Crystal; Space group; Theory; ρλ along the c-axis [10⁻¹⁶ Ω m²]
tetragonal HfTaNbC3; I4mm; DFT (r2SCAN); 8.622